DFT results

- HfZrTa2Se8 (C2/m): r2SCAN+D3(BJ) mean spacing of the layers 6.223 Å
- HfSe₈Ti₂Zr (#12): r2SCAN+D3(BJ) mean spacing of the layers 6.101 Å
- CoI3 (C2/m): r2SCAN+rVV10 mean spacing of the layers 6.476 Å
- Sb2SeTe2 (C2/m): rev-vdW-DF2 mean spacing of the layers 9.998 Å
- At₂Br (#5): r2SCAN+D3(BJ) mean spacing of the layers 3.765 Å
- SeTeZr (#8): r2SCAN+D3(BJ) mean spacing of the layers 6.542 Å
- Cu₂S₃Zr (#11): HSE06+D3 mean spacing of the layers 5.749 Å
- Bi5SbS2Te7 (Cm): r2SCAN+D3(BJ) mean spacing of the layers 10.33 Å
- S₄Se₆Sn₃Ti₂ (#8): r2SCAN+D3(BJ) mean spacing of the layers 6.053 Å
- Mo₂S₁₀W₃ (#8): r2SCAN+D3(BJ) mean spacing of the layers 6.174 Å
- Hf₂SeTe₃ (#6): r2SCAN+D3(BJ) mean spacing of the layers 6.690 Å
- ClI₂Sc (#12): r2SCAN+D3(BJ) mean spacing of the layers 6.842 Å
- Hf₂Se₄Te₂Zr (#8): HSE06+D3 mean spacing of the layers 6.535 Å
- InS₃Sb (#12): HSE06+D3 mean spacing of the layers 9.578 Å
- MnNiS₄ (#12): r2SCAN+rVV10 mean spacing of the layers 5.284 Å
- HfS₈TiZr₂ (#6): HSE06+D3 mean spacing of the layers 5.972 Å
- SnGeSe2 (P21/c): r2SCAN+rVV10 mean spacing of the layers 5.643 Å
- ZrSe₃ (zirconium triselenide) (#11): r2SCAN+D3(BJ) mean spacing of the layers 9.396 Å
- BiGe₂Sb₃Te₈ (#6): r2SCAN+rVV10 mean spacing of the layers 14.05 Å
- TiS₂ (titanium disulphide) (#12): r2SCAN+D3(BJ) mean spacing of the layers 5.795 Å
- NbSe₄Sn (#12): r2SCAN+D3(BJ) mean spacing of the layers 6.019 Å
- S₈Sn₂TiV (#10): r2SCAN+D3(BJ) mean spacing of the layers 5.712 Å
- CoMnO₄ (#12): r2SCAN+D3(BJ) mean spacing of the layers 4.465 Å
- BrFSn (#11): r2SCAN+rVV10 mean spacing of the layers 5.489 Å
- CoPtSe₄ (#12): r2SCAN+rVV10 mean spacing of the layers 5.029 Å
- Bi₂I₂STe (#6): HSE06+D3 mean spacing of the layers 6.977 Å
- WMoSSe3 (P2/m): HSE06+D3 mean spacing of the layers 6.494 Å
- HfZr2Se3Te3 (Cm): r2SCAN+D3(BJ) mean spacing of the layers 6.582 Å
- Se₃TeZr₂ (#12): HSE06+D3 mean spacing of the layers 6.507 Å
- Mo₂SeTe₃ (#8): r2SCAN+rVV10 mean spacing of the layers 7.006 Å
- Mo₂Nb₂S₃Se₅ (#8): r2SCAN+D3(BJ) mean spacing of the layers 6.277 Å
- Hf4ZrS10 (C2/m): HSE06+D3 mean spacing of the layers 6.022 Å